Crystal & Space group & Case & Theory & V$_0$ (LDA) [Å3/atom] & E$_{form}$ calculated within the LDA [eV/atom] \\
\hline
La$_2$C & R-3m & compare: elements & LDA & 25.70 & -0.099 \\
filled Re3B-type V$_3$PN & - & compare: mixture & LDA & 10.54 & -1.182 \\
half-Heusler VRuSb & - & compare: mixture & LDA & 17.37 & -0.195 \\